First-principles data

Within LDA, Sn3InO (Pm-3m) (+2% biaxial strain in the (001) plane) is found to have a frequency of the lowest Γ-point optical mode (negative values denote imaginary frequencies) of -188.8 1/cm.

Sc2BiSb5S12 (P1) was studied in r2SCAN, where its mean high-frequency relative permittivity equals 8.632 and its directionally averaged long-wavelength refractive index equals 2.938.